Simulation summary

r2SCAN+rVV10 gives a WTe2(001)/Y2Ge2O7(100) junction (remark: this method failed a lab check: work of separation) a work of separation of 0.36 J m⁻². r2SCAN+rVV10 predicts that a NdSb(100)/InAs(110) junction has a shortest interatomic distance across the interface of 2.84 Å and a potential step due to the interface dipole of -0.33 eV. r2SCAN+rVV10 predicts that a δ-NbN(100)/Ba2PdF6(100) junction (remark: this method failed a lab check: work of separation) has a work of separation of 1.31 J m⁻². r2SCAN+rVV10 predicts that an As2Te3(001)/cubic C(100) junction has a shortest interatomic distance across the interface of 1.82 Å. r2SCAN+rVV10 with HSE06 band edges predicts that a VH2(111) contact on BaF2(111) (remark: this method failed a lab check: a barrier's change between two metals on one substrate) has an n-type Schottky barrier of 2.92 eV and a p-type Schottky barrier of 5.91 eV. r2SCAN+rVV10 predicts that an OsP2(101)/TiPtGe(100) junction has a work of separation of 2.89 J m⁻², a shortest interatomic distance across the interface of 2.47 Å and a potential step due to the interface dipole of 0.61 eV. r2SCAN predicts that a PtGe2/ZnO(10-10) stack has an interface energy per unit area of 1.14 J m⁻². r2SCAN gives P in place of Si at the interface of TaSi2(10-10) on Si(001) (0.56×10¹⁴ per cm²) (remark: the contact is strongly strained; the reference site may not be converged; an idealized interface; this method failed its lab check) an energy of segregation from the silicon interior to the interface of -0.84 eV and an E_seg (relative to bulk TaSi2) of -0.51 eV. r2SCAN+rVV10 with HSE06 band edges gives CuPd(110) bonded to Hf-terminated SrHfO3(010) an n-type Schottky barrier of 2.90 eV. r2SCAN+rVV10 gives Ag(001) on B-ended AlB2(10−14) (aluminium diboride structure) a work of separation of 2.11 J m⁻², a work of adhesion (capped at twice the metal surface energy) of 2.11 J m⁻², a contact angle (CA) of 51 deg and an interfacial distance of 1.62 Å. r2SCAN+rVV10 gives Im-3m Ir3Ge7(110) on Pm-3m Ti3InN(110) a work of separation of 4.20 J m⁻², a shortest interatomic distance across the interface of 2.57 Å and a Φ(film) − Φ(substrate) of 1.36 eV. r2SCAN with hybrid band edges predicts that 4H-SiC covered by a-Ti0.7Si0.3O2 (remark: a learned potential made the glass) has a valence band offset (VBO, hole barrier) of 2.476 eV. r2SCAN+rVV10 gives a ZrPtGe(001)/GaAs(111)B junction (remark: this method failed a lab check: work of separation) a work of separation of 2.29 J m⁻². r2SCAN+rVV10 with HSE06 band edges gives the 2D heterostructure WTeSe/PtTe2 a band offset CBM(top layer) − CBM(bottom layer) of 0.050 eV. HSE06 + SOC predicts that the junction between CdMgSe (Cd content 50%) and InP, strained to InP (110) has a band offset VBM(first layer) − VBM(second layer) of -0.770 eV, a calculated Eg(first layer) of 2.331 eV and a calculated Eg(second layer) of 1.384 eV. r2SCAN predicts that In on amorphous ZrO2 (remark: a learned potential made the glass; this method failed a lab check: effective work function on HfO₂) has an effective work function of 4.005 eV.